Calculations on a vacancy on the Ba sublattice (V_Ba) in Ba3Ti2O7 (barium titanium oxide) in Fmm2 (direct coordinates 0 0.18 0.0, Wyckoff symbol 8c) with r2SCAN with HSE06 band edges (remark: further charges may be stable) yield a 300 K emission peak width (FWHM) for capture of a CBM electron by the -1 charge state of 0.67 eV.
Calculations on a Ba-on-Sc antisite defect (Ba_Sc) in BaSc2Si3O10 in P21/m with r2SCAN with HSE06 band edges (remark: further charges may be stable) yield a 300 K emission peak width (FWHM) for capture of a CBM electron by the 0 charge state of 0.82 eV.
With r2SCAN with HSE06 band edges, we obtain for a substitutional C impurity at the O site (C_O) in In6MoO12 (indium molybdenum oxide) in R-3 (Wyckoff site 18f, x = 0.02, y = 0.18, z = 0.88) a full width at half maximum of the emission band at room temperature for hole capture at charge +3 of 0.67 eV.
Calculations on a Li interstitial (Li_i) in Zn3O(SO4)2 in P21/m with r2SCAN with HSE06 band edges (remark: further charges may be stable) yield a full width at half maximum of the emission band at room temperature for hole capture at charge 0 of 0.93 eV.
Calculations on a substitutional Zr impurity at the Y site (Zr_Y) in Y2WO6 (yttrium tungsten oxide) in P212121 (at (0.02, 0.1, 0.47), Wyckoff 4a) with r2SCAN with HSE06 band edges (remark: further charges may be stable) yield a full width at half maximum of the emission band at room temperature for hole capture at charge 0 of 0.67 eV.
With r2SCAN with HSE06 band edges, we obtain for a substitutional Ta impurity at the Zr site (Ta_Zr) in ZrO2 (zirconium oxide) in Pca21 a full width at half maximum of the emission band at room temperature for hole capture at charge 0 of 0.60 eV.
Calculations on a substitutional Mo impurity at the Li site (Mo_Li) in ferroelectric LiTaO3 in R3c with HSE06 (remark: further charges may be stable) yield a 300 K emission peak width (FWHM) for capture of a CBM electron by the +4 charge state of 0.75 eV.
With r2SCAN with HSE06 band edges, we obtain for a substitutional Li impurity at the Zn site (Li_Zn) in ZnTaO3F in P-1 (remark: further charges may be stable) a 300 K emission peak width (FWHM) for capture of a CBM electron by the 0 charge state of 0.79 eV.
With r2SCAN+rVV10 with HSE06 band edges, we obtain for a vacancy on the S sublattice (V_S) in PtS2 (platinum sulfide) in R-3m a full width at half maximum of the emission band at room temperature for hole capture at charge -1 of 0.25 eV.
Calculations on a Ga-on-Ca antisite defect (Ga_Ca) in monoclinic CaGa2O4 (at (0.46, 0.24, 0.15) on a 4e lattice site) with r2SCAN with HSE06 band edges (remark: further charges may be stable) yield a full width at half maximum of the emission band at room temperature for hole capture at charge -1 of 0.68 eV.
Calculations on Mg on Dy's site in Dy2OS2 in Pnma (site 4c at 0.16 0.25 0.76) with r2SCAN with HSE06 band edges (remark: further charges may be stable) yield a 300 K emission peak width (FWHM) for capture of a CBM electron by the 0 charge state of 0.53 eV.
Calculations on a substitutional Cl impurity at the O site (Cl_O) in ordered Hf0.25Zr0.75O2 in P1 (at (0.34, 0.36, 0.4), Wyckoff 1a) with r2SCAN with HSE06 band edges yield a full width at half maximum of the emission band at room temperature for hole capture at charge 0 of 0.55 eV.
Calculations on Te on C's site in C in Fd-3m with r2SCAN with HSE06 band edges yield a full width at half maximum of the emission band at room temperature for hole capture at charge +1 of 0.54 eV.
Calculations on a substitutional Sb impurity at the Sn site (Sb_Sn) in MgBeSn2As4 (magnesium beryllium tin arsenide) in I-4 (2b (0, 0, 0.5)) with r2SCAN+rVV10 with HSE06 band edges yield a full width at half maximum of the emission band at room temperature for hole capture at charge 0 of 0.23 eV.
Calculations on interstitial Ge (Ge_i) in Ag2GeS3 in Cmc21 with r2SCAN with HSE06 band edges (remark: further charges may be stable) yield a full width at half maximum of the emission band at room temperature for hole capture at charge 0 of 0.35 eV.
Calculations on Al on Ge's site in TiGeO4 in P21/c with r2SCAN with HSE06 band edges yield a 300 K emission peak width (FWHM) for capture of a CBM electron by the 0 charge state of 0.66 eV.
With r2SCAN+rVV10 with HSE06 band edges, we obtain for a substitutional N impurity at the O site (N_O) in PtO2 (platinum oxide) in P63mc (2b site (1/3, 2/3, 0.39)) a full width at half maximum of the emission band at room temperature for hole capture at charge -1 of 0.36 eV.
With r2SCAN with HSE06 band edges, we obtain for a substitutional Ba impurity at the K site (Ba_K) in K3B6O10Br in R3m a full width at half maximum of the emission band at room temperature for hole capture at charge 0 of 1.13 eV.
Calculations on a vacancy on the S sublattice (V_S) in ordered BaSe0.25S0.75 in Cmmm (at (0.25, 0.25, 0) on a 4e lattice site) with r2SCAN+rVV10 with HSE06 band edges (remark: further charges may be stable) yield a full width at half maximum of the emission band at room temperature for hole capture at charge +1 of 0.44 eV.
With HSE06, we obtain for Au on Al's site in wurtzite AlN in P63mc a 300 K emission peak width (FWHM) for capture of a CBM electron by the -1 charge state of 0.56 eV.
With HSE06, we obtain for a substitutional Nb impurity at the Zr site (Nb_Zr) in ZrMo2O8 (zirconium molybdenum oxide) in C2/m a full width at half maximum of the emission band at room temperature for hole capture at charge 0 of 0.58 eV.
With r2SCAN with HSE06 band edges, we obtain for a substitutional Cr impurity at the Sn site (Cr_Sn) in NASICON NaSn2(PO4)3 in R-3c a 300 K emission peak width (FWHM) for capture of a CBM electron by the 0 charge state of 0.78 eV.
Calculations on a vacancy on the F sublattice (V_F) in RhF3 (rhodium fluoride) in R-3c with r2SCAN with HSE06 band edges yield a full width at half maximum of the emission band at room temperature for hole capture at charge -1 of 0.31 eV.
Calculations on a substitutional Cr impurity at the Ti site (Cr_Ti) in Sr2Ti3O8 (strontium titanium oxide) in C2/m (Wyck. 4h, x/a = 0, y/b = 0.27, z/c = 0.5) with r2SCAN with HSE06 band edges yield a full width at half maximum of the emission band at room temperature for hole capture at charge -1 of 0.68 eV.